First-principles data

* encounter complex of RhF6 and (CH3)2NNH2 in the gas-phase protolysis yielding Rh(CH3N(CH3)NH)F5 and HF, S = 3/2: ωB97X-D3(BJ) ΔS with respect to the free reactants at 298 K and 1 bar -128.3 J/(mol K), net charge of the first reactant fragment from Hirshfeld population analysis -0.70 e, excess of spin-up over spin-down electrons on the first reactant's atoms 2.01
* amorphous In-Ga-Zn oxide (In:Ga:Zn = 3:2:1), O atom (bonded to 3 In and 1 Zn; 3.01 Å from the defect) at an O vacancy (charge 0; the missing O was bonded to 2 In, 1 Ga and 1 Zn; nearest metals Ga at 1.5 Å, In at 2.1 Å, In at 2.6 Å, Zn at 2.9 Å and Zn at 3.0 Å): HSE06 on r²SCAN geometries (remark: such values missed their lab check; a learned potential made the glass; the sign means little, as η is near 1) ¹⁷O quadrupole coupling C_Q (eQV_zz/h) 3.07 MHz
* single interstitial Ag atom in a-In2O3, EF − E_VBM = Eg/2: DD-PBE0 on r²SCAN geometries (remark: not checked against measurements; a learned potential made the glass) thermodynamically stable charge state 2 e
* hydrogen interstitial defect in amorphous In-Al-Zn oxide of metal composition In:Al:Zn = 3:1:2, site-averaged value: HSE (remark: a learned potential made the glass; not checked against measurements; the RPA puts such levels lower in energy) thermodynamic transition level (+1/-1) below EC (only the hydride considered at q = -1) -0.91 eV
* gas-phase dissociative ionization e⁻ + ScEt2(NH2) → ScEt(NH2)⁺ (rearranged) + C2H5 + 2 e⁻: PBE0-D3(BJ)//ωB97X-D3(BJ) (remark: not checked against measurements) thermodynamic threshold energy at 0 K 8.21 eV
* Ru2Si (Pnma), free-standing 0.8 nm thick (010) film, 4 atomic layers, 300 K, current along [001]: RPBE on rescaled r²SCAN geometries (remark: not checked against measurements) conductance per unit width in the ballistic limit (Fermi energy shifted by -0.2 eV) 3.50 G₀/nm, conductance per unit width in the ballistic limit (Fermi energy shifted by -0.1 eV) 3.34 G₀/nm, conductance per unit width in the ballistic limit (Fermi energy shifted by +0.1 eV) 4.14 G₀/nm, conductance per unit width in the ballistic limit (Fermi energy shifted by +0.2 eV) 3.91 G₀/nm
* monoclinic ZrO2 (P21/c), Ge on Zr's site next to interstitial F, charge 0, spin 1/2, about C1 symmetry, nucleus: Zr with 8 O at 2.05 to 2.38 Å, 2.23 Å from the atom with the most spin: HSE (remark: a lower, rearranged state exists; the isotropic part is numerically unsure by about 3 MHz; the isotropic part lacks core polarization) smallest-magnitude principal value of the ⁹¹Zr hyperfine tensor 12.7 MHz, A(⁹¹Zr) principal value (middle in magnitude) 13.2 MHz, A(⁹¹Zr) principal value (largest in magnitude) 14.2 MHz
* bare CoSi2(111), ending in a Si-Co-Si trilayer, ordered monolayer of the phosphonic acid C8H19O3P (R-PO(OH)2 → RPO3H* + ½ H2, R = octyl), areal density 4.1 nm⁻², 2-molecule supercell: rev-vdW-DF2 (remark: this kind of calculation missed its lab check; a packing that reacted further is lower, so the layer may not last; a proton has passed between the heads, so the equation gives their average form; includes a rearrangement of the surface) coating thickness t (highest atom of the surface before coating to highest atom of the monolayer, H ignored) 10.2 Å
* amorphous indium zinc oxide with an atomic In:Zn ratio of 1:2, Zn atom (neighbours O at 1.92, 1.93 and 1.95 Å; H at 1.68 Å; nearest metal In at 2.99 Å; 1.68 Å from the defect) at an O vacancy holding two H (charge 0; as two H on metals; the missing O was bonded to 2 In and 1 Zn; nearest metals Zn at 1.8 Å, In at 1.9 Å, In at 2.4 Å, In at 3.1 Å and Zn at 3.6 Å): HSE06 ΔSCF on r²SCAN geometries (remark: not checked against measurements; a learned potential made the glass) Zn 2p chemical shift in binding energy, referenced to the average of all Zn sites in the defect-free film 0.37 eV
* amorphous InGaZnO4 with a surface OH density of 6.9 nm⁻², band of the O-H stretch of OH bonded to Ga and In (mixed with the O-H stretch of OH bonded to two Zn; one mode per cell) at the reacting site after the step O-H* + O-SiH3* → (O)2SiH2* + H2 (earlier: SiH3(NiPr2) binds at O-H and loses NiPr2 as HNiPr2), simulation cell of 1.2 nm²: GGA-PBEsol (remark: such values missed their lab check in r2SCAN+rVV10; one small patch, and a learned potential made the glass; the product may have lower forms) harmonic vibrational frequency 3667 cm^-1
* Pt2Al3 (P-3m1), free-standing 0.44 nm diameter [0001] nanowire, 5 atoms per repeat, as Al3Pt2: RPBE on rescaled r²SCAN geometries DOS at EF 0.191 states/(eV atom)
* amorphous In-Ga-Zn oxide (In:Ga:Zn = 4:1:1), In atom (bonded to 6 O; to 5 O without the defect; 3.60 Å from the defect) at interstitial H (charge -1; as H on metal; nearest metals Zn at 1.7 Å, In at 1.9 Å, In at 3.1 Å, Zn at 3.2 Å and In at 3.2 Å): r²SCAN (remark: such values missed their lab check, which had only other elements; a learned potential made the glass; usually not the lowest form at this charge) ¹¹⁵In NMR quadrupolar coupling parameter C_Q -196 MHz, quadrupolar asymmetry 0.70
* clean m-HfO2(-111), Hf atom (bonded to 4 I, and to 2 O of the surface) of intact adsorbed HfI4, surface coverage 0.76 nm⁻²: r²SCAN ΔSCF on r²SCAN+rVV10 geometries (remark: its lab check passed, but had no case like this; its calibration, in a metal, may not carry over; less sure for a transition metal in a compound) binding energy Eb of the hafnium 4f7/2 level with respect to the vacuum level of the surface without adsorbates (calibrated to one measured line) 21.87 eV
* gaseous PtH(CH3)2(SH): ωB97X-D3(BJ) (remark: a species has a lower, rearranged form) μ_tot 3.01 D
* bare (010) face of beta-Ga2O3, W atom (in F5W; bonded to 5 F, and to 2 O of the surface) of reacted WF6 (split into F5W (on Ga and O) and F (on Ga)), surface coverage 0.73 nm⁻²: HSE06 ΔSCF on r²SCAN+rVV10 geometries (remark: not checked against measurements; the surface is metastable, as it has a lower form; other products may be lower; less sure, as electrons probably drifted into a level that the hole pulls down; less sure for a transition metal in a compound) W 4f7/2 binding energy shift relative to W bonded to 6 F in gas-phase WF6 -3.04 eV
* palladium monosilicide (Pnma), freestanding nanowire (growth direction [100], diameter 0.73 nm), wire stoichiometry Pd8Si8, 16 atoms in the 1D unit cell: RPBE on rescaled r²SCAN geometries (remark: not checked against measurements; partly reconstructed from the ideal cut) E − E_bulk per atom at 0 K 0.566 eV atom⁻¹, surface excess energy based on nominal area at 0 K 1.10 J m⁻²
* gas-phase abstraction Ta((CH3)3CN)(N(CH3)2)3 + CH3 → Ta((CH3)3CN)(CH3NCH2)(N(CH3)2)2 + CH4: PBE0-D3(BJ)//ωB97X-D3(BJ) (remark: the same calculation in ωB97M-V missed its lab check on transition metals' reaction enthalpies) heat of reaction ΔH at 298 K -65.8 kJ/mol
* amorphous Y2Si2O7, one Ne atom, at one cell's bottleneck, in a ring of 2 Y, 3 Si and 5 O atoms, centred 1.22 Å from the nearest atom of the undisturbed glass, closest contact Ne to O 2.34 Å, at the transition state: r²SCAN+rVV10 (remark: a learned potential made the glass; bonds of the glass change) net atomic charge on Ne (Bader) -0.05 e, maximum displacement d_max of any glass atom 1.24 Å, glass-network distortion energy ΔE_dist 1.33 eV
* gaseous Zn(SMe)2, name: bis(methanethiolato)zinc: binary-encounter-Bethe (BEB) theory on G0W0 levels//ωB97X-D3(BJ) (remark: not checked against measurements) electron-impact ionization rate constant (Maxwellian EEDF, Te = 2 eV) 7.7e-16 m³/s, electron-impact ionization rate constant (Maxwellian EEDF, Te = 3 eV) 5.3e-15 m³/s, electron-impact ionization rate constant (Maxwellian EEDF, Te = 5 eV) 3e-14 m³/s, electron-impact ionization rate constant (Maxwellian EEDF, Te = 10 eV) 1.4e-13 m³/s
* slab of Si(111) whose top-layer atoms are each capped with one H, etch step (*Si)3SiH + Br(g) → (*Si)3Si• + HBr(g) (Br• taking H), in-plane cell area of 1.15 nm²: rev-vdW-DF2//r²SCAN+rVV10 (remark: r2SCAN+rVV10 missed its lab check on barriers; a barrierless path may exist; semilocal DFT tends to lower or remove radicals' barriers; the product is barely a minimum; the saddle may be that of another motion) E(TS) − E(adsorbed products) 0.00 eV, overall Ea (max. rise from any state to a later one, incl. desorption) 0.36 eV
* theta-aluminium oxide, Fe_Al-V_Al associate, in the lowest-energy configuration along its migration path: HSE (remark: a rival form or path lies close; not checked against measurements) relaxation volume (charge state -3, electron reservoir at the VBM) 6.3 Å3, relaxation volume in charge state -3 with the Fermi level at the conduction band minimum -15.6 Å3
* bare Al(111), ordered monolayer of the phosphonic acid C7H9O3P (R-PO(OH)2 → RPO3H* + ½ H2, R = benzyl), 3.63 molecules per nm², 1 per cell: r²SCAN+rVV10 on rev-vdW-DF2 geometries (remark: this kind of calculation missed its lab check; such changes were mostly too negative; a thicker slab binds a little more weakly) overlayer-induced change in work function ΔW -1.58 eV
* zero-bias junction of w-Ga0.67Sc0.33N(0001) with N-terminated HfN(111) on both sides, 8 cation layers thick, ordered alloy with minority cations in zigzag chains, rock-salt HfN strained to match the film, abrupt interfaces, single domain: RPBE on r²SCAN+rVV10 geometries (remark: the same calculation in r2SCAN+rVV10 missed its lab check; an electrode reconstructed; includes any change in the interface's bonding) n-type SBH difference between polarization states (away from minus toward the electrode) 1.46 eV
* adsorbed Si2H6 on an unsupported WS2 monolayer, undissociated, 0.72 molecules/nm²: r²SCAN+rVV10 E_def(surface) 0.00 eV, adsorbate preparation energy 0.05 eV, interaction energy of the deformed adsorbate and surface -0.32 eV, non-local dispersion part of the adsorption energy -0.24 eV
* gaseous SiCl2(py), name: dichloro(pyridine)silicon: binary-encounter-Bethe (BEB) theory on Hartree-Fock orbitals with an ωB97M-V threshold (remark: this method missed its lab check) total electron-impact ionization cross section at the peak 21.2 Å²
* cleavage of Al(C2H5)3* into Al(C2H5)2* and C2H5* on the aluminum-terminated (001) face of theta-CuAl2 already bearing 6.2 adsorbed C2H5 per square nanometer, A = 1.46 nm²: harmonic transition-state theory on rev-vdW-DF2 (remark: this method missed its lab check on clean surfaces' barriers; the surface itself rearranges; the layer has a lower arrangement that the search missed; the layer rearranges into a higher form than its reference, and a lower one may exist; may be too fast, as any rise to the separated fragments isn't counted) base-10 logarithm of the forward reaction rate constant in s⁻¹ at 200 °C -15.7, base-10 logarithm of the forward reaction rate constant in s⁻¹ at 300 °C -11.5, base-10 logarithm of the forward reaction rate constant in s⁻¹ at 400 °C -8.5
* ZrSiO4 (I41/amd), F on O's site next to a vacancy of Zr, charge -3, atom: Si with 3 O at 1.60 Å and 1 F at 1.62 Å, 1.6 Å from the defect: r²SCAN net Bader charge on Si in the ground state 3.19 e, change in Si Bader charge relative to the perfect crystal 0.00 e
* 4L-MoSe2 (AbA CaC AbA BcB), stacking written from the bottom layer up, anion sites capitalized: rev-vdW-DF2 (remark: not checked against measurements; sensitive to the choice of valence shells) interlayer E_bind (per interface) 22.60 meV Å⁻²
* nickel monoaluminide (Pm-3m), H-O pair, with H interstitial and O substituting off-center for Ni,, CsCl prototype, 108-site cell, d = 2.09 Å, non-overlapping host neighbour shells, H neighbours: 1 Ni, O neighbours: 4 Al + 1 Ni: r²SCAN change in relaxation volume upon pair formation -0.7 Å3, largest shift in position of any host atom 0.32 Å, q_Bader(H) -0.66 e, shortest hydrogen-nickel distance 1.52 Å, q_Bader(O) -1.70 e, shortest oxygen-aluminum distance 1.95 Å
* sphalerite (zinc(II) sulfide), V_S-V_S associate, q = +2: r²SCAN atoms-in-molecules (AIM) charge of one sulfur atom 3.7 Å from the defect's center -0.93 e, atoms-in-molecules (AIM) charge of one sulfur atom 3.8 Å from the defect's center -0.93 e, atoms-in-molecules (AIM) charge of one zinc atom 3.9 Å from the defect's center 0.91 e, atoms-in-molecules (AIM) charge of one zinc atom 4.0 Å from the defect's center 0.91 e, average partial charge from Bader analysis of 2 zinc atoms 4.2 Å away from the defect center 0.94 e, atoms-in-molecules (AIM) charge of one zinc atom 4.3 Å from the defect's center 0.95 e
* platinum dialuminide (Fm-3m), freestanding 1.46 nm thick membrane with (110) surface orientation, made, 7 atomic layers thick, [1-10] transport at 300 K, states projected onto atom-centered spheres: r²SCAN proportion of the total ballistic conductance G_bal on the Al and Pt atoms of plane 1 from the top 14.7 %, proportion of the total ballistic conductance G_bal on the Al and Pt atoms of plane 2 from the top 14.1 %, proportion of the total ballistic conductance G_bal on the Al and Pt atoms of plane 3 from the top 14.2 %, proportion of the total ballistic conductance G_bal on the Al and Pt atoms of plane 4 from the top 14.0 %
* free-standing rutile (P42/mnm) GeO2(110) slab with 8 cation layers, before adsorption: r²SCAN+rVV10 (remark: not checked against measurements) average bond distance in metal layer 1 counting inward from the surface (mean of top and bottom) 1.871 Å, average bond distance in metal layer 2 counting inward from the surface (mean of top and bottom) 1.887 Å, average bond distance in metal layer 3 counting inward from the surface (mean of top and bottom) 1.887 Å, average bond distance in metal layer 4 counting inward from the surface (mean of top and bottom) 1.887 Å